{"formula": "a-GaZnO (Ga:Zn = 2:1)", "case": "O atom (bonded to 3 Ga; 3.14 Å from the defect) at interstitial H (charge -1; as H on metal; nearest metals Ga at 1.6 Å, Zn at 1.8 Å, Ga at 2.9 Å, Ga at 3.2 Å and Zn at 3.2 Å)", "xc": "LAK on r²SCAN geometries", "remark": "such values missed their lab check; a learned potential made the glass; usually not the lowest form at this charge; includes a lasting rearrangement of the glass", "oxygen-17 quadrupolar coupling C_Q [MHz]": 4.84}
{"formula": "zincblende SiC", "case": "B atom occupying a Si lattice site, 3C polytype, charge 0, spin 1/2, about C3v symmetry, nucleus: Si with 4 C at 1.89 Å, 3.47 Å from the atom with the most spin, mean of 3 alike", "xc": "DD-PBE0 on HSE06 geometries", "integrated spin magnetization in the atom's Voronoi volume [electrons]": -0.001}
{"formula": "TiO2 (anatase, 8 f.u.) with La on 1 of the Ti sites and F on 1 of the O sites", "case": "lowest-energy configuration found, zero stress", "xc": "r²SCAN+rVV10", "remark": "this method missed its lab check; the rutile cell is partly reconstructed; these methods wrongly put other TiO2 phases below rutile", "ΔE_tot w.r.t. the rutile-type phase [meV per formula unit]": -46.0}
{"formula": "reaction cyclo[C(CH2CH3)(Si)CHCHCHCH]* → (EtCp)* + Si* on Ru/Si-terminated CsCl-type RuSi(110)", "xc": "optB88-vdW//rev-vdW-DF2", "remark": "not checked against measurements", "reaction energy for separately adsorbed reactants and products [eV]": 0.11}